Computed values

formula & system & method & remark & mean net Bader charge of surface O coordinated to 3 metal atoms [e] & average metal–H$_2$O bond length of surface μ_1-H$_2$O [Å] & average q$_{Bader}$ of surface H$_2$O bound to 1 cation [e] \\
\hline
a free-standing (100) film of 6 cation layers cut from θ (C2/m) Al2O3 & indexed on a 11.8 × 2.9 × 5.6 Å cell, 2×1 cell, with 3 HF taken up on each face per 33 Å² cell & r2SCAN+rVV10 & not checked against measurements & -1.65 & 1.88 & 0.00 \\